* clean, unfunctionalized surface of amorphous HfO2, reaction Hf(NMe2)4 → Hf(NMe2)3* + NMe2* (Hf(NMe2)4 = tetrakis(dimethylamido)hafnium) at a full inhibitor layer of aniline (bound by aniline → C6H6N* + H*; 1.7 per nm²), less one molecule per cell,, 10 Pa gas pressure, 1.19 nm² cell: transition-state theory on optB88-vdW//r2SCAN+rVV10 (remark: not checked against measurements; from a constrained structure, not a true saddle; one patch of a glass that a learned potential made; other bonds change too; the constraint may raise the top; the reference layer relaxed to a lower form; with estimated vibrations) log10(r_net / s⁻¹) per site at 150 °C, competing reactions neglected 2.3, log10(r_net / s⁻¹) per site at 250 °C, competing reactions neglected 3.9, log10(r_net / s⁻¹) per site at 350 °C, competing reactions neglected 4.0